Calculated properties

formula & symmetry & theory & Mg-site bond length averaged over the 4 nearest neighbours [Å] \\
\hline
Mg$_2$Zn$_2$STe$_2$Se & Pm & r²SCAN & 2.646 \\
Mg4 S1 Se1 Te2 & #8 & HSE & 2.661 \\
CaY$_3$Pt$_4$Mg$_2$ & C2 & r²SCAN & 2.688 \\
Mg$_3$BiClI$_2$ & Pm & r²SCAN & 2.749 \\
Pb$_2$SnMgSe$_4$ & Pm & r²SCAN & 2.587 \\
MgMoO$_4$ & P2$_1$/c & HSE & 1.941 \\
Mg$_3$Zn$_3$S$_2$Se$_4$ & Cm & r²SCAN & 2.506 \\
MgZn$_5$S$_4$Te$_2$ & Cm & HSE & 2.470 \\
MgZnSeTe & Cc & GGA-PBEsol & 2.677 \\
Mg$_3$BiI$_3$ & Pm & GGA-PBEsol & 2.826 \\
Mg$_3$Zn$_3$Te$_5$Se & Cm & r²SCAN+rVV10 & 2.770 \\
CsRbCdMg2O4 & Cm & r²SCAN & 1.989 \\
PbMg$_2$SeTe$_2$ & Cm & r²SCAN & 2.720 \\
MgZn$_3$S$_2$Se$_2$ & Pm & HSE & 2.486 \\
Be$_2$Mg$_2$Se$_3$S & Cm & r²SCAN & 2.516 \\
Ag$_2$MgGeSe$_2$Te$_2$ & C2 & r²SCAN & 2.730 \\